Computed values

Task: estimate the ωB97M-V//ωB97X-D3(BJ) result for the gas-phase dissociative electron attachment e⁻ + Zr(vinyl)(NMe2)3 → Zr(vinyl)(NMe2)2⁻ + NMe2 (remark: not checked against measurements).
Answer: thermochemical threshold energy at 0 K 3.69 eV

Task: estimate the PBE0-D3(BJ)//ωB97X-D3(BJ) result for the gas-phase ion-pair formation e⁻ + LaCl2(NHtBu) → LaCl2⁻ + NHtBu⁺ (rearranged) + e⁻ (remark: not checked against measurements).
Answer: thermochemical threshold energy at 0 K 7.70 eV

Task: estimate the ωB97M-V//ωB97X-D3(BJ) result for the gas-phase ion-pair formation e⁻ + Mo(CO)4(py) → Mo(CO)3(py)⁻ + CO⁺ + e⁻ (py: pyridine) (remark: not checked against measurements).
Answer: thermochemical threshold energy at 0 K 14.34 eV

Q: What does PBE0-D3(BJ)//ωB97X-D3(BJ) give for the gas-phase dissociative ionization e⁻ + MoCl5(OSiMe3) → MoCl4(OSiMe3) + Cl⁺ + 2 e⁻ (remark: not checked against measurements)?
A: The thermochemical threshold energy at 0 K is 14.30 eV.

Task: estimate the CCSD(T)//ωB97X-D3(BJ) result for the gas-phase dissociative ionization e⁻ + MoCl3(NMe2) → MoCl3 + NMe2⁺ (rearranged) + 2 e⁻ (remark: not checked against measurements).
Answer: thermochemical threshold energy at 0 K 8.71 eV

Task: estimate the CCSD(T)//ωB97X-D3(BJ) result for the gas-phase dissociative electron attachment e⁻ + MgCp(SMe) → MgCp + SMe⁻ (remark: not checked against measurements).
Answer: thermochemical threshold energy at 0 K 1.48 eV

Q: What does ωB97M-V//ωB97X-D3(BJ) give for the SbCl(NiPr2)⁺ + Cl + 2e⁻ channel in electron ionization of gaseous SbCl2(NiPr2) (remark: not checked against measurements)?
A: The thermochemical threshold energy at 0 K is 10.17 eV.

Task: estimate the CCSD(T)//ωB97X-D3(BJ) result for the electron-impact fragmentation of ZrCl4(PH3) gas into the cation ZrCl3(PH3)⁺ and the atomic anion Cl⁻ (remark: not checked against measurements).
Answer: thermochemical threshold energy at 0 K 7.61 eV

Q: What does ωB97M-V//ωB97X-D3(BJ) give for the gas-phase ion-pair formation e⁻ + RhCp(vtms)(CO) → RhCp(CO)⁻ + SiMe3(vinyl)⁺ + e⁻ (vtms: vinyltrimethylsilane) (remark: not checked against measurements)?
A: The thermochemical threshold energy at 0 K is 9.61 eV.

Q: What does PBE0-D3(BJ)//ωB97X-D3(BJ) give for the gas-phase dissociative electron attachment e⁻ + Co(EtCp)(OH) → Co(OH)⁻ + EtCp (remark: not checked against measurements)?
A: The thermochemical threshold energy at 0 K is 2.28 eV.

Q: What does CCSD(T)//ωB97X-D3(BJ) give for the gas-phase ion-pair formation e⁻ + SiCpCl3 → SiCl3⁻ + Cp⁺ + e⁻ (remark: not checked against measurements)?
A: The thermochemical threshold energy at 0 K is 8.77 eV.

Task: estimate the PBE0-D3(BJ)//ωB97X-D3(BJ) result for the gas-phase dipolar dissociation e⁻ + Mn(CF3)(CO)4 → Mn(CF3)(CO)3⁻ + CO⁺ + e⁻ (remark: not checked against measurements; the double hybrid and the other functionals disagree).
Answer: thermochemical threshold energy at 0 K 13.20 eV

Task: estimate the CCSD(T)//ωB97X-D3(BJ) result for the gas-phase dissociative ionization e⁻ + YCl2(OtBu) → YCl(OtBu) + Cl⁺ + 2 e⁻ (remark: not checked against measurements).
Answer: thermochemical threshold energy at 0 K 18.20 eV

Task: estimate the PBE0-D3(BJ)//ωB97X-D3(BJ) result for the gas-phase dissociative ionization e⁻ + Mg(EtCp)(OH) → Mg(OH) + EtCp⁺ + 2 e⁻ (remark: not checked against measurements; a ground state's spin is unsure).
Answer: thermochemical threshold energy at 0 K 11.13 eV

Q: What does CCSD(T)//ωB97X-D3(BJ) give for the gas-phase dipolar dissociation e⁻ + NbCl5(AsH3) → NbCl5⁻ + AsH3⁺ + e⁻ (remark: not checked against measurements)?
A: The thermochemical threshold energy at 0 K is 6.90 eV.

Task: estimate the CCSD(T)//ωB97X-D3(BJ) result for the gas-phase dissociative electron attachment e⁻ + InMe2(SiMe3) → InMe2⁻ + SiMe3 (remark: not checked against measurements).
Answer: thermochemical threshold energy at 0 K 1.36 eV

Q: What does CCSD(T)//ωB97X-D3(BJ) give for the gas-phase dissociative ionization e⁻ + GeCl2(NMe2) → GeCl2⁺ + NMe2 + 2 e⁻ (remark: not checked against measurements)?
A: The thermochemical threshold energy at 0 K is 11.45 eV.

Q: What does ωB97M-V//ωB97X-D3(BJ) give for the gas-phase dissociative ionization e⁻ + CrCp(CO)(NO) → CrCp(NO)⁺ + CO + 2 e⁻ (remark: not checked against measurements; spin-contaminated; a ground state's spin is unsure)?
A: The thermochemical threshold energy at 0 K is 8.26 eV.

Task: estimate the CCSD(T)//ωB97X-D3(BJ) result for the electron-impact fragmentation of MnH(CO)4 gas into the cation Mn(CO)4⁺ and the atomic anion H⁻ (remark: not checked against measurements; some of this molecule's thresholds have a large triples correction; a ground state's spin is unsure).
Answer: thermochemical threshold energy at 0 K 9.39 eV

Q: What does B2GP-PLYP-D3(BJ)//ωB97X-D3(BJ) give for the gas-phase dissociative ionization e⁻ + InH(NMe2) → InH + NMe2⁺ (rearranged) + 2 e⁻ (remark: not checked against measurements)?
A: The thermochemical threshold energy at 0 K is 6.85 eV.

Task: estimate the CCSD(T)//ωB97X-D3(BJ) result for the gas-phase dissociative ionization e⁻ + InBr3(NCMe) → InBr3 + MeCN⁺ + 2 e⁻ (NCMe: acetonitrile) (remark: not checked against measurements).
Answer: thermochemical threshold energy at 0 K 13.01 eV

Task: estimate the CCSD(T)//ωB97X-D3(BJ) result for the gas-phase dissociative electron attachment e⁻ + MgCp(NHMe) → Mg(NHMe)⁻ + Cp (remark: not checked against measurements).
Answer: thermochemical threshold energy at 0 K 2.53 eV

Q: What does CCSD(T)//ωB97X-D3(BJ) give for the gas-phase dissociative ionization e⁻ + AlBr3(PMe3) → AlBr3⁺ + PMe3 + 2 e⁻ (remark: not checked against measurements)?
A: The thermochemical threshold energy at 0 K is 12.13 eV.

Task: estimate the CCSD(T)//ωB97X-D3(BJ) result for the gas-phase dissociative electron attachment e⁻ + Ge(iPr)Cl3 → Ge(iPr)Cl2 + Cl⁻ (remark: not checked against measurements).
Answer: thermochemical threshold energy at 0 K 0.53 eV

Task: estimate the ωB97M-V//ωB97X-D3(BJ) result for the gas-phase dissociative ionization e⁻ + Co(MeCp)(chd) → Co(chd)⁺ + MeCp + 2 e⁻ (chd: 1,3-cyclohexadiene) (remark: not checked against measurements).
Answer: thermochemical threshold energy at 0 K 9.70 eV

Task: estimate the CCSD(T)//ωB97X-D3(BJ) result for the gas-phase electron-impact process BBr3·py + e⁻ → BBr2·py⁺ + Br + 2 e⁻ (py: pyridine) (remark: not checked against measurements).
Answer: thermochemical threshold energy at 0 K 9.07 eV

Task: estimate the PBE0-D3(BJ)//ωB97X-D3(BJ) result for the gas-phase dissociative electron attachment e⁻ + WCl5(NHtBu) → WCl4(NHtBu)⁻ + Cl (remark: not checked against measurements).
Answer: thermochemical threshold energy at 0 K -0.82 eV

Task: estimate the r²SCAN-D4//ωB97X-D3(BJ) result for the gas-phase ion-pair formation e⁻ + Ge(dmae)2 → Ge(dmae)⁺ + dmae⁻ + e⁻ (dmae: 2-dimethylaminoethoxo) (remark: not checked against measurements).
Answer: thermochemical threshold energy at 0 K 7.60 eV

Task: estimate the B2GP-PLYP-D3(BJ)//ωB97X-D3(BJ) result for the gas-phase dissociative ionization e⁻ + SbMe2(NiPr2) → SbMe2⁺ + NiPr2 + 2 e⁻ (remark: not checked against measurements).
Answer: thermochemical threshold energy at 0 K 9.70 eV

Q: What does r²SCAN-D4//ωB97X-D3(BJ) give for the gas-phase ion-pair formation e⁻ + Ru(acac)2(cod) → Ru(acac)(cod)⁺ + acac⁻ + e⁻ (acac: acetylacetonato, cod: 1,5-cyclooctadiene) (remark: not checked against measurements)?
A: The thermochemical threshold energy at 0 K is 6.56 eV.

Q: What does r²SCAN-D4//ωB97X-D3(BJ) give for the gas-phase ion-pair formation e⁻ + Hf(OMe)4(thf) → Hf(OMe)4⁻ + THF⁺ + e⁻ (thf: tetrahydrofuran) (remark: not checked against measurements)?
A: The thermochemical threshold energy at 0 K is 10.07 eV.

Q: What does B2GP-PLYP-D3(BJ)//ωB97X-D3(BJ) give for the gas-phase ion-pair formation e⁻ + Hf(iPr)(NMe2)3 → Hf(iPr)(NMe2)2⁺ (rearranged) + NMe2⁻ + e⁻ (remark: not checked against measurements)?
A: The thermochemical threshold energy at 0 K is 9.09 eV.